Computed values

[r²SCAN] Al2 Ga5 In1 P8 in Pm, #6, neutral interstitial H atom, 32-site supercell: largest atomic shift in the host crystal = 0.696 angstrom
[GGA-PBEsol] Bi1 O12 Sc6 in R-3, #148, neutral interstitial Ar atom, 38-site supercell: largest atomic shift in the host crystal = 2.484 angstrom